rhombohedral ordered CaHg$_{0.5}$Zn$_{0.5}$S$_2$ in R3m by LDA (remark: doubtful: it includes the strain energy of another functional's geometry) => ΔE$_f$ -1.20 eV/atom
rhombohedral sodium bismuth sulfide in R3m by HSE06 => ΔE$_f$ -0.73 eV/atom
monoclinic Ag2 H1 I1 Se1 in P2$_1$/m by r²SCAN => ΔE$_f$ -0.21 eV/atom
monoclinic S4 Se2 Ti3 in Cm by r²SCAN (remark: doubtful: it includes the strain energy of another functional's geometry) => ΔE$_f$ -1.45 eV/atom
cubic Cu1 Rh1 Y1 Zn1 in F$\bar{4}$3m by r2SCAN+D3(BJ) => ΔE$_f$ -0.37 eV/atom
LaRh2NiB in P4/mmm by r²SCAN => ΔE$_f$ -0.62 eV/atom
BaCu2O2 in I41/amd by PBEsol => ΔE$_f$ -1.37 eV/atom
In2SnTe5 in P1 by LDA => ΔE$_f$ -0.14 eV/atom
RbMg4P2Bi in R-3m by r²SCAN => ΔE$_f$ -0.63 eV/atom
Mg3InSc4Ni2 in Amm2 by r2SCAN+rVV10 => ΔE$_f$ -0.32 eV/atom
MnRh2Sn in I4/mmm by SevenNet-0 (machine-learned potential) => ΔE$_f$ -0.45 eV/atom
tetragonal Ru2 Sc3 Zn1 in P4/mmm by r²SCAN => ΔE$_f$ -0.59 eV/atom
cubic Ba1 K1 O6 Ti2 in Fm$\bar{3}$m by r²SCAN => ΔE$_f$ -2.94 eV/atom
MgLaAuGa in F-43m by MS-PBEl => ΔE$_f$ -0.65 eV/atom
monoclinic Na1 O2 Rb1 Zn1 in C2/c by SevenNet-0 (machine-learned potential) => ΔE$_f$ -1.37 eV/atom
Sc5AgS8 in F-43m by PBEsol => ΔE$_f$ -1.74 eV/atom